Simulation summary

(101) α-cristobalite SiO₂ bearing 4.9 OCH₃ groups per nm², etch step (*O)3Si(OCH3) + HF(g) + H2O(g) → (*O)3SiF + CH3OH(g) + H2O(g) (HF replacing OCH3, with H2O as the proton's relay), simulation cell of 1.63 nm² by r2SCAN+rVV10 => energy of the highest occupied state of the initial slab, referenced to vacuum -6.72 eV, E_LUMO − E_vac of the slab before reaction -0.48 eV, highest occupied energy level of the slab relative to vacuum after the reaction step and removal of any gaseous product -6.76 eV, vacuum-referenced energy of the slab's lowest unoccupied state after reaction and desorption of any volatile product -0.56 eV
H-terminated diamond(100)-(2×1), one H per dimer atom, etch step (*C)2(*CH)CH + H2O(g) → (*C)2CH(OH) + *CH2 (H2O breaking the C-C dimer bond), simulation cell of 1.01 nm² by r2SCAN+rVV10 (remark: its k-points omit Γ, so the gap may be too wide) => energy of the highest occupied state of the initial slab, referenced to vacuum -4.66 eV, E_LUMO − E_vac of the slab before reaction -0.30 eV
4H-SiC(0001) slab whose top-layer Si atoms are each capped with a single H, etch step (*C)3Si• + CHF3(g) → (*C)3SiF + CHF2(g) (the dangling bond taking F from CHF3), simulation cell of 0.98 nm² by r2SCAN+rVV10 (remark: on the hexagonally stacked one of this polytype's two terraces) => highest occupied energy level of the slab relative to vacuum after the reaction step and removal of any gaseous product -6.31 eV, vacuum-referenced energy of the slab's lowest unoccupied state after reaction and desorption of any volatile product -3.49 eV, outward surface dipole change per cell from before to after the step, with any gas-phase product removed -0.10 e Å
4H-SiC(11-20) with hydrogen surface termination, neutral S atom on C's site, in-plane supercell area of 1.07 nm² by r2SCAN+rVV10 (remark: its k-points omit Γ, so the gap may be too wide) => highest occupied level of the slab with S in the second atomic layer, relative to vacuum -3.98 eV, bottom of the unoccupied states of the slab with S in the second atomic layer, relative to the vacuum level -2.85 eV, highest occupied level of the slab (with S in the third atomic layer, relative to vacuum) -3.12 eV, lowest unoccupied level of the slab (with S in the third atomic layer, relative to vacuum) -2.04 eV
(111) surface of silicon with every outermost atom terminated by a single hydrogen atom, etch step (*Si)GeI3 + H2O(g) → *SiH + GeI3(OH)(g) (H2O breaking the last Ge-Si back bond), simulation cell of 1.15 nm² by r2SCAN+rVV10 (remark: its k-points omit Γ, so the gap may be too wide) => energy of the highest occupied state of the initial slab, referenced to vacuum -5.56 eV, E_LUMO − E_vac of the slab before reaction -4.14 eV, highest occupied energy level of the slab relative to vacuum after the reaction step and removal of any gaseous product -5.05 eV, vacuum-referenced energy of the slab's lowest unoccupied state after reaction and desorption of any volatile product -3.62 eV
H-terminated Ge(100)-(2×1) (one H per dimer atom), etch step (*Ge)Ge(OH)3 + H2O(g) → *GeH + Ge(OH)4(g) (H2O breaking the last Ge-Ge back bond; once the site has reacted with 2 H2O), simulation cell of 1.28 nm² by r2SCAN+rVV10 (remark: its k-points omit Γ, so the gap may be too wide; may include the relief of strain in an etched pit) => highest occupied energy level of the slab relative to vacuum after the reaction step and removal of any gaseous product -4.94 eV, vacuum-referenced energy of the slab's lowest unoccupied state after reaction and desorption of any volatile product -3.44 eV
clean rutile-type GeO₂(110), etch step COF2(g) → COF (on 1 O) + F (on 1 Ge) (COF2 breaking its C-F bond), simulation cell of 1.07 nm² by r2SCAN+rVV10 (remark: sensitive to the slab's thickness) => energy of the highest occupied state of the initial slab, referenced to vacuum -8.28 eV, E_LUMO − E_vac of the slab before reaction -6.02 eV, change in outward dipole moment per cell from the initial surface to the transition state 0.06 e Å
OH- and H-covered (10-10) face of AlN (one OH on each topmost aluminum, one H on each topmost nitrogen), etch step *Al + *NH + HF(g) + HF(g) → *Al-F + *NH-H + HF(g) (HF splitting its H-F bond over Al and NH, with a second HF as the proton's relay), simulation cell of 0.93 nm² by r2SCAN+rVV10 (remark: the surface is metastable, as it has a lower form) => energy of the highest occupied state of the initial slab, referenced to vacuum -6.95 eV, E_LUMO − E_vac of the slab before reaction -1.85 eV
(100) surface of Si₀.₅Ge₀.₅ in the 2×1 reconstruction with one H at each end of every dimer, etch step Cl2(g) → Cl (on the site's neighbour Ge) + Cl (on the site's own Si), with the surface's Si-Ge parted (the first reaction of Cl2 near the Si-Si back bond of (*Ge)(*GeH)(*Si)SiH), at a site with one Si that starts bonded to H at 1.49, Si at 2.36, Ge at 2.40 and Ge at 2.45 Å, 1.22 nm² cell by r2SCAN+rVV10 (remark: its k-points omit Γ, so the gap may be too wide; one random arrangement of the alloy) => energy of the highest occupied state of the initial slab, referenced to vacuum -5.06 eV, E_LUMO − E_vac of the slab before reaction -3.37 eV
clean rutile-type SnO₂(110), etch step NF3(g) → 2 F (each on 1 Sn) + NF (on 1 O) (NF3 breaking its N-F bond), simulation cell of 1.29 nm² by r2SCAN+rVV10 (remark: sensitive to the slab's thickness) => energy of the highest occupied state of the initial slab, referenced to vacuum -7.83 eV, E_LUMO − E_vac of the slab before reaction -6.43 eV, change in outward dipole moment per cell from the initial surface to the transition state 0.37 e Å